compound  symmetry  system  method  remark  result
Gd:ZrO2 in the antipolar Pbca phase, 6.25 cation% Gd, with compensating V_O on 1.56% of O sites  -  polar-phase (111) in-plane lattice, ε∥ = +3%, this phase in its lowest-energy epitaxial orientation, single quasirandom Zr30Gd2O63 supercell  DFT-LDA  not checked against measurements  E − E(monoclinic film) 26.0 meV per formula unit
reconstructed fluorinated β-Ga2O3(010) with terminal and bridging F after adsorption of 2.9 HF/nm²  -  surface area of 1.37 nm² per cell  r²SCAN+rVV10  a rebuilt layer, which a real surface needn't reach  modification-induced vacuum level shift, measured against the potential deep inside the slab -1.12 eV
4H-SiC  P63mc  interstitial Ti, 4H polytype, charge +2, spin 1, about C3v symmetry, nucleus: Ti with 6 C at 2.09 to 2.34 Å and 6 Si at 2.22 to 2.53 Å, part of the defect and with the most spin  r²SCAN on HSE06 geometries  not checked against measurements  ⁴⁷Ti QCC 33.7 MHz
gas-phase electron-impact dissociative ionization e + MnBr3 → MnBr2⁺ + Br + 2e  -  -  PBE0-D3(BJ)//ωB97X-D3(BJ)  not checked against measurements  thermochemical onset at 0 K 11.40 eV
amorphous InGaZnO4 surface with OH at an areal density of 6.9 nm⁻²  -  Si atom (in Cl4HOSi2; bonded to O, Cl and Si, and to O of the surface) of the adsorbed product of the step O-Si(SiCl3)Cl2* + H2O → O-Si(SiCl3)Cl(OH)* + HCl (earlier: Si2Cl6 binds at O-H and loses Cl as HCl; SiCl3 = trichlorosilyl), adsorption density 0.86 nm⁻²  PBEsol ΔSCF on r²SCAN+rVV10 geometries  its lab check passed, but had no case like this; one small patch, and a learned potential made the glass; the surface is metastable, as it has a lower form; the product may have lower forms  Si 2p3/2 core-electron binding energy (CEBE) from the adsorbate-free substrate's vacuum level on a scale anchored to one measured line 106.57 eV
dissociative attachment of a free electron to GaHFCl (gas phase, products GaFCl⁻ and H)  -  -  ωB97M-V//ωB97X-D3(BJ)  not checked against measurements  thermochemical onset at 0 K 0.28 eV
amorphous WO3 with 4.1 OH per nm² (a model of tungsten's native oxide)  -  reaction butanal → C4H7O* + H* (as an enolate), 1.46 nm² cell  r²SCAN+rVV10  one patch of a glass that a learned potential made  Bader net atomic charge of the reacting W at the saddle point 3.06 e; Bader net atomic charge of the reacting C at the saddle point -0.16 e; Bader net atomic charge of the reacting H at the saddle point 0.42 e
the gas-phase dissociation i-C3F7OCH3 → i-C3F7 + OCH3  -  parent molecule: heptafluoroisopropyl methyl ether  r²SCAN-D4//ωB97X-D3(BJ)  not checked against measurements  bond dissociation energy (BDE) at 0 K 3.56 eV